Computed values

orthorhombic silicon diselenide, iridium-on-silicon substitution (IrSi), site fraction 1/12 / optPBE-vdW (remark: doubtful: it includes the strain energy of another functional's geometry) / substitution energy E_sub 2.2 eV
Rb2PdO2 [Immm], (010) surface, 12.3 Å film / HSE12s / calculated band gap 1.8 eV
ordered SrZn2Ge0.5Si1.5 [P-4m2], neutral silicon-on-zinc antisite defect (SiZn) (site 3 of 3), 30-atom host supercell / r²SCAN / mean density of states in a window of roughly ±0.4 eV centred on EF 0.184 states/eV per atom
Zr3NbC2N2 [R-3m], (11-20) surface, 4.8 Å film / HSE06 / mean density of states in a window of roughly ±0.2 eV centred on EF 0.261 states/eV per atom
Pb2ZrTiO6 [R3m], Sb substituting for Pb (site 2 of 2), 1 in 8 / GGA-PBEsol (remark: doubtful) / net μ_spin per cell 0.169 μB / largest atomic spin magnetic moment 0.039 μB
Pt4NiCuAl9 [P1], neutral missing aluminum atom (VAl) (site 5 of 9), 45-atom host supercell / r2SCAN-L / mean density of states in a window of roughly ±0.4 eV centred on EF 0.477 states/eV per atom
ordered In0.375Ga0.125Al0.5N [Pm], neutral missing aluminum atom (VAl) (site 3 of 4), 32-atom host supercell / GGA-PBEsol (remark: doubtful: the moment doesn't fit the electron count, so bands are partly filled on this k-mesh) / net μ_spin per cell 2.333 μB / largest atomic spin magnetic moment 0.452 μB
ordered Mg0.125Cd0.125Hg0.75S [P-42m], bromine-on-sulfur substitution (BrS) (next to 1 Cd and 3 Hg), site fraction 1/16 / HSE06 (remark: doubtful: it includes the strain energy of another functional's geometry) / substitution energy E_sub 0.2 eV